DFT results

| crystal | functional | remark | static dielectric constant ε0 |
|---|---|---|---|
| melt-quenched amorphous Sb0.2Se0.32S0.48 | r²SCAN | a learned potential made the glass | 13.6 |